Calculated properties

With ωB97M-V//ωB97X-D3(BJ), we obtain for the gas-phase silylation RhCl(CO)2 + Si2Cl6 → Rh(SiCl3)(CO)2 + SiCl4 an Eckart tunneling correction factor for the highest transition state at 100 °C of 1, an Eckart tunneling correction factor for the highest transition state at 200 °C of 1, an Eckart tunneling correction factor for the highest transition state at 300 °C of 1 and an Eckart tunneling correction factor for the highest transition state at 400 °C of 1.
With ωB97M-V//ωB97X-D3(BJ), we obtain for the silyl-transfer reaction WO2Cl2 + SiH4 → WO2(SiH3)Cl + HCl in the gas phase an Eckart tunneling correction factor for the highest transition state at 100 °C of 1.3, an Eckart tunneling correction factor for the highest transition state at 200 °C of 1.2, an Eckart tunneling correction factor for the highest transition state at 300 °C of 1.1 and an Eckart tunneling correction factor for the highest transition state at 400 °C of 1.1.